{"compound": "dhcp La", "method": "optB86b-vdW", "spin moment of La [μB]": 0.00}
{"compound": "hexagonal lanthanum germanide La5Ge3", "space_group": "P6_3/mcm", "method": "r2SCAN+D4", "spin moment of La [μB]": 0.15}
{"compound": "tetragonal lanthanum silicide La5Si3", "space_group": "I4/mcm", "method": "r2SCANh", "spin moment of La [μB]": 0.25}
{"compound": "C15 LaRu2", "space_group": "Fd-3m", "method": "HSE06+D3", "spin moment of La [μB]": 0.00, "spin moment of Ru [μB]": 0.00}